First-principles data

Crystal, Space group, Case, Functional, "Near-Fermi-level density of states (DOS, window half-width ≈ 0.2 eV) [states/eV per atom]"
Si₃W₂C₂N₃, "R3m, #160", pressurized to 16 GPa, LDA, 0.209